Simulation summary

With r²SCAN+rVV10, we obtain for polar orthorhombic (Pca21) ZrO2 with Ba on 3.12% of the cation sites and Ta on 6.25% of the cation sites (stress-free, one quasi-random Zr29Ta2BaO64 cell, uniform polarization reversal with the polar and spacer layers swapping roles) (remark: not checked against measurements) an energy barrier to polarisation reversal, ΔEb of 38.3 meV per formula unit, an energy of the switched state relative to the initial state, with the dopant sites unchanged of 0.3 meV per formula unit and a ferroelectric polarization Ps along c, half of the total reversal 2P_s of 53.4 μC/cm². Calculations on a vacancy of O next to interstitial H in ZrSiO4 in I41/amd (charge -2, spin 1/2, about C1 symmetry) with HSE06 yield a total spin-up minus spin-down population of the H atoms of 0.11 electrons, a total spin-up minus spin-down population of the O atoms of 0.20 electrons, a total spin-up minus spin-down population of the Si atoms of 0.07 electrons and a total spin-up minus spin-down population of the Zr atoms of 0.62 electrons.